First-principles data

PBEsol ΔSCF on r2SCAN+rVV10 geometries predicts that a surface Al atom (bonded to 3 N; 2.1 Å below the adsorbate-free surface's top heavy atom) beside reacted InMe3 (split into C2H6In (on Al and F) and CH3 (on Al)) on F/AlN(0001) at θ = 0.75 F per surface Al (θ = 1.00 nm⁻²) (remark: its lab check passed, but had no case like this; the slab has an unscreened polarization field; the slab's own field lowers the top's lines by roughly 0.55 eV against the substrate's; other products may be lower) has a core-level Al 2p3/2 binding-energy shift (relative to the substrate's own line) of 0.61 eV.

r2SCAN ΔSCF on r2SCAN+rVV10 geometries gives a surface Al atom (bonded to 2 F and O, and to Cl of the adsorbate; 0.2 Å above the adsorbate-free surface's top heavy atom) beside reacted SiHCl3 (split into Cl2HSi (on O) and Cl (on Al)) on amorphous Al2O3 surface at a coverage of 7.2 F atoms per nm² (θ = 0.90 nm⁻²) (remark: its lab check passed, but had no case like this; one small patch, and a learned potential made the glass; the surface is metastable, as it has a lower form; other products may be lower) a core-level Al 2p3/2 binding-energy shift (relative to the substrate's own line) of -0.34 eV, an initial-state part of the Al 2p3/2 shift (relative to the substrate's own line) of -0.82 eV and a final-state (screening) part of the Al 2p3/2 shift (relative to the substrate's own line) of 0.48 eV.